Calculated properties

formula & symmetry & functional & remark & net magnetization [μ_B/atom] & experimental value \\
\hline
W2MoO9 & Cmm2 & r²SCAN & - & 0.00 & - \\
BaCrAlP2 & P42/mmc & r²SCAN & - & 0.00 & - \\
Pr2NiO3F2 & Cccm & r2SCAN+U & 4f moments left out & 0.00 & - \\
I₂Sr & #166 & r2SCAN+rVV10 & - & 0.00 & - \\
LiCoSn4 & I4/mcm & r²SCAN & - & 0.00 & - \\
NiB & I41/amd & r²SCAN & - & 0.00 & - \\
MgAlPS & Pca21 & r²SCAN & - & 0.00 & - \\
Co₂O₂(SO₄)·3H₂O & #9 & r2SCAN+rVV10 & - & 0.00 & - \\
KSbV & #129 & r²SCAN & the magnetic order is undecided & 1.00 & - \\
AcI₃ & #87 & r²SCAN & - & 0.00 & - \\
BaN₄P₂ & #46 & PBE & - & 0.00 & - \\
Ag₂Cs₂Te₄Zr & #21 & HSE06 & - & 0.00 & - \\
AlW3N6 & C2/m & r²SCAN & - & 0.00 & - \\
Cr₃GaS₆ & #146 & r²SCAN & - & 0.90 & - \\
GdPPd & #194 & r²SCAN & - & 2.36 & - \\
LiRhVO4 & Imma & r²SCAN & - & 0.00 & - \\
LaSiZr & #129 & r²SCAN & - & 0.10 & - \\
Ag₂Cs₂MnTe₄ & #21 & r²SCAN & - & 0.33 & - \\
AgCrO3 & C2/c & r2SCAN+U & - & 0.20 & - \\
K₃Mn₂O₈ & #166 & r2SCAN+U & the magnetic order is undecided & 0.08 & - \\
Cs2AuBi & Pmma & r2SCAN+rVV10 & - & 0.00 & - \\
C₂UW & #62 & PBE & - & 0.00 & - \\
Br₇K₃Mn₂ & #173 & r2SCAN+U+rVV10 & the magnetic order is undecided & 0.42 & - \\
AsIrTh & #198 & r²SCAN & - & 0.00 & - \\
FeKO₆Ti₂ & #38 & r²SCAN & - & 0.00 & - \\
NaB2AsO6 & P1 & r²SCAN & - & 0.00 & - \\
Ga2SbAs & I-42d & r2SCAN+rVV10 & - & 0.00 & - \\
As₂AuClHg₃ & #166 & r2SCAN+rVV10 & - & 0.00 & - \\
Au₉Ca₂Zn₈ & #166 & r²SCAN & - & 0.00 & - \\
Ni₁₇Y₂ & #166 & r²SCAN & - & 0.47 & Ni17Y2 (P63/mmc): saturation moment per atom 0.242 μB (magnetic measurement) \\
LaN₆Sr₃ & #161 & r²SCAN & the magnetic order is undecided & 0.30 & - \\
As₃Au₂La₃Pt & #156 & r²SCAN & - & 0.00 & - \\